Crystal, System, Theory, Remark, Ti 2p3/2 core-level shift with respect to the substrate line [eV], Ti 2p3/2 initial-state shift vs. the substrate line [eV], Relaxation contribution to the Ti 2p3/2 chemical shift with respect to the substrate peak [eV]
"hydroxylated anatase TiO2(001), with 4.7 terminal OH per nm²", "surface Ti atom (bonded to 5 O, and to O of the adsorbate; 1.6 Å below the adsorbate-free surface's top heavy atom) beside intact adsorbed BuOH, coverage 0.78 per nm²", r2SCAN ΔSCF on r2SCAN+rVV10 geometries, the real surface's full reconstruction is left out; less sure for a transition metal in a compound, 0.03, -0.14, 0.17